Task: estimate the r2SCAN result for Pt2IrAg in Pmmm.
Answer: formation energy per atom 0.14 eV/atom

Task: estimate the MS2 result for NbNi4 in I4/m (remark: doubtful: it includes the strain energy of another functional's geometry).
Answer: formation energy per atom -0.16 eV/atom

Task: estimate the PET-MAD-S 1.6 (machine-learned potential) result for LiInF4 in Cmmm.
Answer: formation energy per atom -2.93 eV/atom

Q: What does revTPSS give for LiSrZnF6 in P312 (remark: doubtful: it includes the strain energy of another functional's geometry)?
A: The formation energy per atom is -2.66 eV/atom.